We ran r2SCAN on the 99Ru Mössbauer spectrum of Zr3NbRu4 (Pmmm) and found that its mean IS (vs. metallic Ru) is -0.03 mm/s.
We ran r²SCAN+rVV10 on Na3GdI6 (C2) and found that its nearest-neighbour Gd–I distance is 3.06 Å and its nearest-neighbour Na–I distance is 3.15 Å.
When Cs5SbO (Immm, orthorhombic) is calculated with r²SCAN+rVV10 shifted to the HSE06 gap, the refractive index extrapolated to infinite wavelength is 2.48, the ε∞ is 6.13, the n at 589 nm is 2.98, the Δn (long-wavelength limit) is 0.055, the Δn(589 nm) is 0.493 and the photon energy hν at the 1 per micron onset of direct absorption is 1.33 eV.
When BaSrZnGe (F-43m, cubic) is calculated with r2SCAN, the ε2^inter(3 eV) is 5.2 and the ε2^inter(5 eV) is 6.4.
When Mn2UPuO8 (Cmmm) is calculated with r²SCAN+U, the formation energy from the elements is -2.7 eV atom⁻¹.
When HfPd5Sn (P4/mmm) is calculated with r2SCAN, the plasma frequency is 2.88 eV, the Fermi-surface rms average of vF is 5.19 ×10⁵ m/s, the ρλ is 36.2 ×10⁻¹⁶ Ω m², the minimum plasma frequency is 2.79 eV, the maximum plasma frequency is 2.92 eV and the ρ × λ (best axis) is 34.9 ×10⁻¹⁶ Ω m².
When Cs3LaF7 (Cm, monoclinic) is calculated with r2SCAN, the formation energy from the elements is -3.2 eV atom⁻¹.
When Ti6NiAs2 (P-62m, hexagonal) is calculated with r2SCAN, the G-modulus is 85.5 GPa, the modulus of elasticity in tension is 215 GPa, the negative ratio of transverse to axial strain is 0.26, the ρ_calc is 5.89 g/cm^3, the incompressibility K is 148 GPa and the universal anisotropic index is 0.20.